Formula  Space group  Functional  Result
PrCdTl  P63/mmc  DFT (r2SCAN)  V_zz at the Cd nucleus 9.62 ×10²¹ V/m²; Cd-site field-gradient asymmetry parameter 0.00; V_zz at the Tl nucleus 12.6 ×10²¹ V/m²; Tl-site field-gradient asymmetry parameter 0.00
MgNbNi4  F-43m  DFT (r2SCAN)  enthalpy of formation -0.2 eV per atom
Hg2PaF6  P-31m  DFT (r2SCAN)  wavelength of the dip in reflectivity 660 nm; dip reflectivity R_dip 3 %
Sr2IrSi3  Fmmm  DFT (r2SCAN)  average QTAIM atomic volume of Sr 19.1 Å3; average QTAIM atomic volume of Ir 32.1 Å3; average QTAIM atomic volume of Si 23.0 Å3
Ba8P5  C2/m  r2SCAN+rVV10  total magnetic moment per atom 0.1 μB/atom
C4H4ClN3  P21/c  r2SCAN + SOC  spin-orbit-induced spin splitting in the valence band 0.00 meV; coefficient α of the SOC-induced valence-band spin splitting 0.00 eV Å; spin splitting of the conduction band 0.00 meV; SOC-induced spin-splitting parameter α (conduction band) 0.00 eV Å
GaAsO4·H2O  C2/c  r2SCAN shifted to the HSE06 gap  long-wavelength limit of the optical refractive index n_∞ 1.72; clamped-ion dielectric permittivity ε(∞) 2.95; n(589 nm) 1.74; birefringence Δn at long wavelengths 0.070; birefringence Δn at 589 nm 0.071; V-number 56
MgNbNi2  P4/mmm  DFT (r2SCAN)  average net Bader charge per Mg atom 1.54 e; average net Bader charge per Nb atom 0.87 e; average net Bader charge per Ni atom -1.21 e
NaTlReCl6  P-31c  r2SCAN+rVV10  m*_DOS (electrons) 6.3 m_0; conduction band effective density of states N_c at room temperature 4e+20 cm⁻³; energy offset of the next same-spin conduction band 0.00 eV; hole mass 3.8 m_0; DOS effective mass m*_DOS (holes) 4.4 m_0; N_v at room temperature 2.3e+20 cm⁻³
Sr3Cu4As4  P-3m1  DFT (r2SCAN)  average QTAIM atomic volume of Sr 18.8 Å3; average QTAIM atomic volume of Cu 16.8 Å3; average QTAIM atomic volume of As 28.4 Å3
orthorhombic Eu2TiO5  -  DFT (r2SCAN)  convex hull distance ΔE_hull 0.0 meV per atom; cohesion energy 6.22 eV per atom; crystallographic density D_x 6.36 g/cm³
Hf2RhGe  P21/m  DFT (r2SCAN)  number of 5d electrons per hafnium atom in filled states 2.9; centroid of the occupied Hf 5d PDOS (E_F = 0) -2.60 eV; number of 4d electrons per rhodium atom in filled states 8.2; centroid of the occupied Rh 4d PDOS (E_F = 0) -3.34 eV; number of 4s electrons per germanium atom in filled states 1.3; centroid of the occupied Ge 4s PDOS (E_F = 0) -9.36 eV
Sm2(C4O4)3·4H2O  P21/c  r2SCAN+rVV10  enthalpy of formation -1.2 eV per atom
Mn2Ni4Zn2C  I4/mmm  DFT (r2SCAN)  worst-axis ρ_0λ 36.4 ×10⁻¹⁶ Ω m²
AgCrSnS4  Imma  DFT (r2SCAN)  Cr spin moment magnitude (with SOC) 2.76 Bohr magnetons
Eu2Pt2In  C2/c  DFT (r2SCAN)  total magnetic moment per atom 2.8 μB/atom